KSc2GaO5 (space group P6_3/mmc) was studied in HSE, where its ΔE_f equals -2.85 eV per atom. Within r²SCAN, RaSn (space group Cmcm) is found to have a density of 6.65 g/cm3, an energy relative to competing phases of -54 meV atom⁻¹, an energy of cohesion of 3.07 eV per atom and a total DOS at the Fermi energy of 0.24 per eV per atom. Within r2SCAN+rVV10, CaPb4Se5 (space group I4/m) is found to have a net magnetic moment μ of 0.00 μB/atom. Cs2VSe3 (space group Cmcm) was studied in HSE, where its calculated smallest valence-to-conduction band separation at the same k-point equals 1.44 eV and its calculated fundamental gap including spin–orbit effects equals 1.39 eV.